Simulation summary

| crystal | space group | case | theory | result |
|---|---|---|---|---|
| Na2AgAuS2 | C2/c, No. 15 | - | PBEsol | average volume per atom 22 Å³ per atom |
| Ca3BiI3 | Pm-3m, No. 221 | - | r²SCAN+rVV10 | average volume per atom 37 Å³ per atom |
| KCr3(SO4)2(OH)6 | R-3m, No. 166 | - | r²SCAN+U | density 3.12 g cm⁻³; energy relative to competing phases -24 meV atom⁻¹ |
| Cu3Be2B2S7 | C2, No. 5 | NSP calculation | PBE | ΔH_f -0.5 eV/atom |